Calculated properties

| compound | system | method | effective coordination number around Y | average bond length l_av of Y [Å] | effective coordination number around Zr | average bond length l_av of Zr [Å] | effective coordination number around W | average bond length l_av of W [Å] |
|---|---|---|---|---|---|---|---|---|
| Y,W-codoped polar orthorhombic ZrO2 (Pca2₁) with 6.25% Y and 3.12% W on the cation sites | zero pressure, one Zr29Y2WO64 SQS | r2SCAN+rVV10 | 6.7 | 2.263 | 6.7 | 2.146 | 6.1 | 1.964 |